First-principles data

When a surface F atom (bonded to Hf, and to Hf of the adsorbate; 0.5 Å below the adsorbate-free surface's top heavy atom; one of 3 alike) beside reacted HfI4 (split into HfI3 (on F) and I (on Hf)) on fluorinated (1̄11) face of monoclinic-phase HfO₂ carrying 18.3 fluorine atoms per square nanometer (surface coverage 0.76 nm⁻²) is calculated with r2SCAN on r2SCAN+rVV10 geometries (remark: the surface is metastable, as it has a lower form; other products may be lower), the atoms-in-molecules (AIM) charge on F in the ground state is -0.75 e, the atoms-in-molecules (AIM) charge on F with the core vacancy present and its charge counted is -0.03 e and the spread of initial-state F 1s binding-energy shifts over like sites (maximum minus minimum) is 0.16 eV.